Calculated properties

We ran B2GP-PLYP-D3(BJ)//ωB97X-D3(BJ) on the gas-phase ion-pair formation e⁻ + ReO(OH) → Re(OH)⁺ + O⁻ + e⁻ (remark: not checked against measurements) and found that its thermodynamic energy threshold E$_{thr}$ at 0 K is 13.30 eV.